Simulation summary

When a C atom (in C4H10N; bonded to 2 H, N and C; one of 2 alike) of the adsorbed product of the step Ta(NtBu)(NEt2)3 → Ta(NtBu)(NEt2)2* + NEt2* on clean (100)-oriented TiN surface (coverage 0.86 per nm²) is calculated with r2SCAN ΔSCF on r2SCAN+rVV10 geometries (remark: not checked against measurements; the product may have lower forms), the initial-state part of the C 1s shift (relative to C bonded to 2 H, N and C in gaseous Ta(NtBu)(NEt2)3, a mean over 6 such atoms, after adding the adsorbate-free surface's work function) is -0.11 eV.